Simulation summary

Formula  Space group  Case  Method  Remark  ΔE_sub [eV]
In2Si2O7  C2/m  Sb substituting for In, 1 in 10  SevenNet-0+D3(BJ) (machine-learned potential)  -  1.27
thortveitite (scandium disilicate)  C2/m, monoclinic  Nb incorporated on the Si sublattice (Nb_Si), 1 out of 8  PBEsol  -  2.62
enargite-type Cu3SbS4  -  Sn incorporated on the Cu sublattice (Sn_Cu) (site 2 of 2), 1 out of 12  r2SCAN  -  0.72
La4BiAs2Se  P2/m  Mn substituting for Bi, 1 in 4  HSE06  doubtful: it includes the strain energy of another functional's geometry  4.04
α-Ti3C2Si  -  Be incorporated on the Si sublattice (Be_Si), 1 out of 8  HSE06  -  1.25
tetragonal HfZrMoZn  P4mm, tetragonal  Nb incorporated on the Zr sublattice (Nb_Zr), 1 out of 8  r2SCAN  -  0.19
rhombohedral HfNb4MoN6  R3, rhombohedral  Bi incorporated on the Hf sublattice (Bi_Hf), 1 out of 4  MACE-MPA-0 (machine-learned potential)  -  6.84
monoclinic Mg3Zn5S5Se3  Pm, monoclinic  Li incorporated on the Zn sublattice (Li_Zn) (site 4 of 5), 1 out of 10  r2SCAN+D3(BJ)  doubtful: it includes the strain energy of another functional's geometry  0.48
Ni5SiAs  P4/mmm  P substituting for As, 1 in 4  PBEsol  -  -0.98
orthorhombic Mg5Pd2Cu  Pbam, orthorhombic  Al incorporated on the Mg sublattice (Al_Mg) (13-fold site), 1 out of 20  PET-OMAD-S (machine-learned potential)  -  -0.45
anosovite-type tantalum(V) nitride  -  Sn incorporated on the Ta sublattice (Sn_Ta) (site 2 of 2), 1 out of 18  HSE06  doubtful: it includes the strain energy of another functional's geometry  6.57
rhombohedral Si7CGe6  R3, rhombohedral  Ga incorporated on the Si sublattice (Ga_Si) (site 2 of 3), 1 out of 14  PBEsol  -  0.34
trigonal Ta2Ru  P-3m1, trigonal  Os incorporated on the Ru sublattice (Os_Ru), 1 out of 12  PBEsol  -  -0.05
orthorhombic YAgZrS4  Imma, orthorhombic  As incorporated on the S sublattice (As_S) (next to 1 Ag, 2 Y and 1 Zr), 1 out of 16  r2SCAN+D3(BJ)-ATM  -  3.13
TaNbRu5Co  P4/mmm  Pt substituting for Co, 1 in 4  PET-OMat-S (machine-learned potential)  -  -1.00
rhombohedral Mn2Pd4SnSb  R-3m, rhombohedral  Cd incorporated on the Sb sublattice (Cd_Sb), 1 out of 4  PBEsol  -  -0.05
trigonal platinum ditelluride  P-3m1, trigonal  Ge incorporated on the Te sublattice (Ge_Te), 1 out of 18  PET-OMat-S (machine-learned potential)  -  0.39
tetragonal V2Rh9Al  P4/mmm, tetragonal  In incorporated on the Al sublattice (In_Al), 1 out of 4  r2SCAN  -  1.22
tetragonal PdAu6  P4/mmm, tetragonal  Cd incorporated on the Au sublattice (Cd_Au) (10-fold site), 1 out of 24  PBEsol  -  -0.76
Hg3SeTe2  P3m1  I substituting for Te (site 3 of 4), 1 in 16  r2SCAN  -  -0.19
monoclinic V2Pt2SSe7  Pm, monoclinic  Te incorporated on the Se sublattice (Te_Se) (site 2 of 7), 1 out of 14  r2SCAN  doubtful: it includes the strain energy of another functional's geometry  0.49
wurtzstannite copper zinc silicon selenide  -  Nb incorporated on the Si sublattice (Nb_Si), 1 out of 4  PET-OMat-S (machine-learned potential)  -  0.15
trigonal Y3IrRhPtZn3  P3, trigonal  Pd incorporated on the Rh sublattice (Pd_Rh), 1 out of 6  r2SCAN+rVV10  -  -0.17
HfCoSi  Pnma  Au substituting for Co, 1 in 8  BEEF-vdW  -  1.15
TaNb2VN4  P-6m2  W substituting for V, 1 in 4  PET-OMat-S (machine-learned potential)  -  1.18
cubic Sr2Ca6Ir  Fm-3m, cubic  Pd incorporated on the Ir sublattice (Pd_Ir), 1 out of 4  HSE06  -  -0.55
Pt3In4  R-3m  Ga substituting for In (7-fold site), 1 in 16  PET-OMAD-S (machine-learned potential)  -  -0.22
monoclinic Ca3Pt2Ga9  C2/m, monoclinic  Ta incorporated on the Ca sublattice (Ta_Ca) (16-fold site), 1 out of 6  N12  doubtful: it includes the strain energy of another functional's geometry  2.26
Pt7NiSi8  Pm  Au substituting for Pt (site 7 of 7), 1 in 14  r2SCAN  -  2.03
monoclinic Sc5InN6  P2/m, monoclinic  Mg incorporated on the Sc sublattice (Mg_Sc) (site 3 of 3), 1 out of 10  PET-OMat-S (machine-learned potential)  -  3.13
monoclinic In4N3P  Pm, monoclinic  C incorporated on the N sublattice (C_N) (site 2 of 3), 1 out of 12  r2SCAN+D3(BJ)-ATM  -  2.50
rhombohedral Hf2Nb2VC5  R-3m, rhombohedral  Ta incorporated on the Nb sublattice (Ta_Nb), 1 out of 8  HSE06  doubtful: it includes the strain energy of another functional's geometry  -0.37